Task: estimate the HSE06 with spin–orbit coupling result for electrons as charge carriers in Ca$_{3}$Ga$_{2}$Ge$_{4}$O$_{14}$ [C2].
Answer: Seebeck coefficient S at T = 900 K and doping concentration 1e+18 cm⁻³ -514 uV/K, Seebeck coefficient S at T = 900 K and doping concentration 1e+19 cm⁻³ -318 uV/K and Seebeck coefficient S at T = 900 K and doping concentration 1e+20 cm⁻³ -140 uV/K

Q: What does HSE06 give for holes in the valence band of Al$_{3}$Ba$_{3}$P$_{5}$ [R-3c]?
A: The Seebeck coefficient S at T = 900 K and doping concentration 1e+18 cm⁻³ is 684 uV/K, the Seebeck coefficient S at T = 900 K and doping concentration 1e+19 cm⁻³ is 486 uV/K, the Seebeck coefficient S at T = 900 K and doping concentration 1e+20 cm⁻³ is 287 uV/K and the Seebeck coefficient S at T = 900 K and doping concentration 1e+21 cm⁻³ is 87 uV/K.

Q: What does HSE06 with spin–orbit coupling give for electrons in SrNb2O4 [Pbcm]?
A: The Seebeck coefficient S at T = 900 K and doping concentration 1e+18 cm⁻³ is -728 uV/K, the Seebeck coefficient S at T = 900 K and doping concentration 1e+19 cm⁻³ is -530 uV/K, the Seebeck coefficient S at T = 900 K and doping concentration 1e+20 cm⁻³ is -331 uV/K and the Seebeck coefficient S at T = 900 K and doping concentration 1e+21 cm⁻³ is -136 uV/K.

Task: estimate the r2SCAN with spin–orbit coupling result for electrons as charge carriers in Cu$_{3}$O$_{4}$P [P-43m] (remark: The undoped crystal's own electrons and holes change the coefficient by 10 μV/K or more up to 10²⁰ per cm³ at 300 K, up to 10²⁰ at 600 K and up to 10²⁰ at 900 K, and the second set's often at heavier doping and lower temperature too. Those values, of which some even have their sign reversed, hang on the overlap, and on giving electrons and holes the same relaxation time. r2SCAN can close a real gap. HSE06 gives these bands a gap of 1.15 eV).
Answer: Seebeck coefficient S at T = 900 K and doping concentration 1e+18 cm⁻³ -20 uV/K, Seebeck coefficient S at T = 900 K and doping concentration 1e+19 cm⁻³ -21 uV/K, Seebeck coefficient S at T = 900 K and doping concentration 1e+20 cm⁻³ -24 uV/K and Seebeck coefficient S at T = 900 K and doping concentration 1e+21 cm⁻³ -42 uV/K

Task: estimate the HSE06 result for holes in the valence band of O$_{2}$STm$_{2}$ [P-3m1].
Answer: Seebeck coefficient S at T = 900 K and doping concentration 1e+18 cm⁻³ 726 uV/K, Seebeck coefficient S at T = 900 K and doping concentration 1e+19 cm⁻³ 527 uV/K, Seebeck coefficient S at T = 900 K and doping concentration 1e+20 cm⁻³ 329 uV/K and Seebeck coefficient S at T = 900 K and doping concentration 1e+21 cm⁻³ 137 uV/K

Task: estimate the HSE06 with spin–orbit coupling result for electrons as charge carriers in AgSSeY [P2$_{1}$].
Answer: Seebeck coefficient S at T = 900 K and doping concentration 1e+18 cm⁻³ -595 uV/K, Seebeck coefficient S at T = 900 K and doping concentration 1e+19 cm⁻³ -400 uV/K, Seebeck coefficient S at T = 900 K and doping concentration 1e+20 cm⁻³ -231 uV/K and Seebeck coefficient S at T = 900 K and doping concentration 1e+21 cm⁻³ -132 uV/K

Task: estimate the r2SCAN with spin–orbit coupling result for holes in the valence band of O$_{7}$Pd$_{2}$Sc$_{2}$ [Fd-3m].
Answer: Seebeck coefficient S at T = 900 K and doping concentration 1e+18 cm⁻³ 852 uV/K, Seebeck coefficient S at T = 900 K and doping concentration 1e+19 cm⁻³ 656 uV/K, Seebeck coefficient S at T = 900 K and doping concentration 1e+20 cm⁻³ 457 uV/K and Seebeck coefficient S at T = 900 K and doping concentration 1e+21 cm⁻³ 260 uV/K

Task: estimate the HSE06 with spin–orbit coupling result for electrons as charge carriers in La$_{2}$O$_{4}$ [C2/m].
Answer: Seebeck coefficient S at T = 900 K and doping concentration 1e+18 cm⁻³ -723 uV/K, Seebeck coefficient S at T = 900 K and doping concentration 1e+19 cm⁻³ -525 uV/K, Seebeck coefficient S at T = 900 K and doping concentration 1e+20 cm⁻³ -331 uV/K and Seebeck coefficient S at T = 900 K and doping concentration 1e+21 cm⁻³ -161 uV/K

Task: estimate the HSE06 with spin–orbit coupling result for electrons as charge carriers in Bi$_{2}$LaLi$_{3}$ [P-3m1].
Answer: Seebeck coefficient S at T = 900 K and doping concentration 1e+18 cm⁻³ -11 uV/K, Seebeck coefficient S at T = 900 K and doping concentration 1e+19 cm⁻³ -15 uV/K, Seebeck coefficient S at T = 900 K and doping concentration 1e+20 cm⁻³ -50 uV/K and Seebeck coefficient S at T = 900 K and doping concentration 1e+21 cm⁻³ -98 uV/K

Task: estimate the r2SCAN with spin–orbit coupling result for holes in the valence band of Ba$_{3}$MgO$_{6}$Pt [R-3c] (remark: The holes are so heavy that they may hop rather than move in bands, which the calculation assumes).
Answer: Seebeck coefficient S at T = 900 K and doping concentration 1e+18 cm⁻³ 796 uV/K, Seebeck coefficient S at T = 900 K and doping concentration 1e+19 cm⁻³ 598 uV/K, Seebeck coefficient S at T = 900 K and doping concentration 1e+20 cm⁻³ 399 uV/K and Seebeck coefficient S at T = 900 K and doping concentration 1e+21 cm⁻³ 198 uV/K

Task: estimate the HSE06 with spin–orbit coupling result for holes in the valence band of skutterudite As$_{3}$Rh.
Answer: Seebeck coefficient S at T = 900 K and doping concentration 1e+18 cm⁻³ 52 uV/K and Seebeck coefficient S at T = 900 K and doping concentration 1e+19 cm⁻³ 72 uV/K

Task: estimate the r2SCAN with spin–orbit coupling result for electrons as charge carriers in Na$_{2}$O$_{3}$Ti [C2/c].
Answer: Seebeck coefficient S at T = 900 K and doping concentration 1e+18 cm⁻³ -802 uV/K, Seebeck coefficient S at T = 900 K and doping concentration 1e+19 cm⁻³ -604 uV/K, Seebeck coefficient S at T = 900 K and doping concentration 1e+20 cm⁻³ -406 uV/K and Seebeck coefficient S at T = 900 K and doping concentration 1e+21 cm⁻³ -209 uV/K

Q: What does HSE06 with spin–orbit coupling give for p-type conduction in triclinic NaBrO2·3H2O [P-1] (remark: The holes are so heavy that they may hop rather than move in bands, which the calculation assumes)?
A: The Seebeck coefficient S at T = 900 K and doping concentration 1e+18 cm⁻³ is 770 uV/K, the Seebeck coefficient S at T = 900 K and doping concentration 1e+19 cm⁻³ is 572 uV/K, the Seebeck coefficient S at T = 900 K and doping concentration 1e+20 cm⁻³ is 373 uV/K and the Seebeck coefficient S at T = 900 K and doping concentration 1e+21 cm⁻³ is 174 uV/K.

Q: What does r2SCAN with spin–orbit coupling give for holes in the valence band of B$_{2}$S$_{4}$Sr [P2$_{1}$/c]?
A: The Seebeck coefficient S at T = 900 K and doping concentration 1e+18 cm⁻³ is 736 uV/K, the Seebeck coefficient S at T = 900 K and doping concentration 1e+19 cm⁻³ is 538 uV/K, the Seebeck coefficient S at T = 900 K and doping concentration 1e+20 cm⁻³ is 339 uV/K and the Seebeck coefficient S at T = 900 K and doping concentration 1e+21 cm⁻³ is 139 uV/K.

Task: estimate the HSE06 with spin–orbit coupling result for holes in the valence band of Cu$_{2}$O$_{4}$S [Fddd].
Answer: Seebeck coefficient S at T = 900 K and doping concentration 1e+18 cm⁻³ 824 uV/K, Seebeck coefficient S at T = 900 K and doping concentration 1e+19 cm⁻³ 626 uV/K, Seebeck coefficient S at T = 900 K and doping concentration 1e+20 cm⁻³ 427 uV/K and Seebeck coefficient S at T = 900 K and doping concentration 1e+21 cm⁻³ 228 uV/K

Q: What does r2SCAN with spin–orbit coupling give for holes in the valence band of rock-salt BiY [Fm-3m] (remark: The undoped crystal's own electrons and holes change the coefficient by 10 μV/K or more up to 10²¹ per cm³ at 300 K, up to 10²¹ at 600 K and up to 10²¹ at 900 K, and the second set's often at heavier doping and lower temperature too. Those values, of which some even have their sign reversed, hang on the overlap, and on giving electrons and holes the same relaxation time. r2SCAN can close a real gap. HSE06 gives these bands no gap)?
A: The Seebeck coefficient S at T = 900 K and doping concentration 1e+18 cm⁻³ is -19 uV/K, the Seebeck coefficient S at T = 900 K and doping concentration 1e+19 cm⁻³ is -18 uV/K, the Seebeck coefficient S at T = 900 K and doping concentration 1e+20 cm⁻³ is -17 uV/K and the Seebeck coefficient S at T = 900 K and doping concentration 1e+21 cm⁻³ is 0 uV/K.

Task: estimate the HSE06 with spin–orbit coupling result for electrons as charge carriers in BeCN$_{2}$ [I-42d].
Answer: Seebeck coefficient S at T = 900 K and doping concentration 1e+18 cm⁻³ -706 uV/K, Seebeck coefficient S at T = 900 K and doping concentration 1e+19 cm⁻³ -508 uV/K, Seebeck coefficient S at T = 900 K and doping concentration 1e+20 cm⁻³ -313 uV/K and Seebeck coefficient S at T = 900 K and doping concentration 1e+21 cm⁻³ -143 uV/K

Task: estimate the r2SCAN with spin–orbit coupling result for electrons as charge carriers in O$_{3}$PtSr$_{2}$ [Immm] (remark: The undoped crystal's own electrons and holes change the coefficient by 10 μV/K or more up to 10¹⁸ per cm³ at 600 K and up to 10¹⁹ at 900 K, and the second set's often at heavier doping and lower temperature too. Those values hang on the gap, and on giving electrons and holes the same relaxation time. r2SCAN usually makes a gap too narrow. HSE06 gives these bands a gap of 1.98 eV).
Answer: Seebeck coefficient S at T = 900 K and doping concentration 1e+18 cm⁻³ -262 uV/K, Seebeck coefficient S at T = 900 K and doping concentration 1e+19 cm⁻³ -323 uV/K, Seebeck coefficient S at T = 900 K and doping concentration 1e+20 cm⁻³ -308 uV/K and Seebeck coefficient S at T = 900 K and doping concentration 1e+21 cm⁻³ -118 uV/K

Q: What does HSE06 with spin–orbit coupling give for holes in the valence band of Au$_{2}$BaSe$_{2}$ [I4$_{1}$/amd]?
A: The Seebeck coefficient S at T = 900 K and doping concentration 1e+18 cm⁻³ is 694 uV/K, the Seebeck coefficient S at T = 900 K and doping concentration 1e+19 cm⁻³ is 496 uV/K, the Seebeck coefficient S at T = 900 K and doping concentration 1e+20 cm⁻³ is 300 uV/K and the Seebeck coefficient S at T = 900 K and doping concentration 1e+21 cm⁻³ is 117 uV/K.

Q: What does HSE06 with spin–orbit coupling give for holes in Cu2CdGeS4 [I-42m]?
A: The Seebeck coefficient S at T = 900 K and doping concentration 1e+18 cm⁻³ is 745 uV/K, the Seebeck coefficient S at T = 900 K and doping concentration 1e+19 cm⁻³ is 546 uV/K, the Seebeck coefficient S at T = 900 K and doping concentration 1e+20 cm⁻³ is 350 uV/K and the Seebeck coefficient S at T = 900 K and doping concentration 1e+21 cm⁻³ is 166 uV/K.

Q: What does r2SCAN with spin–orbit coupling give for holes in the valence band of teepleite (BClH$_{4}$Na$_{2}$O$_{4}$) (remark: The holes are so heavy that they may hop rather than move in bands, which the calculation assumes)?
A: The Seebeck coefficient S at T = 900 K and doping concentration 1e+18 cm⁻³ is 812 uV/K, the Seebeck coefficient S at T = 900 K and doping concentration 1e+19 cm⁻³ is 613 uV/K, the Seebeck coefficient S at T = 900 K and doping concentration 1e+20 cm⁻³ is 414 uV/K and the Seebeck coefficient S at T = 900 K and doping concentration 1e+21 cm⁻³ is 214 uV/K.

Task: estimate the HSE06 with spin–orbit coupling result for holes in BiSb3Te3S3 [Cm].
Answer: Seebeck coefficient S at T = 900 K and doping concentration 1e+18 cm⁻³ 26 uV/K, Seebeck coefficient S at T = 900 K and doping concentration 1e+19 cm⁻³ 244 uV/K, Seebeck coefficient S at T = 900 K and doping concentration 1e+20 cm⁻³ 174 uV/K and Seebeck coefficient S at T = 900 K and doping concentration 1e+21 cm⁻³ 80 uV/K

Q: What does HSE06 with spin–orbit coupling give for electrons as charge carriers in Ag$_{2}$GeS$_{3}$SeSr [P1]?
A: The Seebeck coefficient S at T = 900 K and doping concentration 1e+18 cm⁻³ is -502 uV/K, the Seebeck coefficient S at T = 900 K and doping concentration 1e+19 cm⁻³ is -310 uV/K and the Seebeck coefficient S at T = 900 K and doping concentration 1e+20 cm⁻³ is -159 uV/K.

Q: What does r2SCAN with spin–orbit coupling give for electrons as charge carriers in O$_{5}$SbTa [C2/c]?
A: The Seebeck coefficient S at T = 900 K and doping concentration 1e+18 cm⁻³ is -673 uV/K, the Seebeck coefficient S at T = 900 K and doping concentration 1e+19 cm⁻³ is -475 uV/K, the Seebeck coefficient S at T = 900 K and doping concentration 1e+20 cm⁻³ is -282 uV/K and the Seebeck coefficient S at T = 900 K and doping concentration 1e+21 cm⁻³ is -120 uV/K.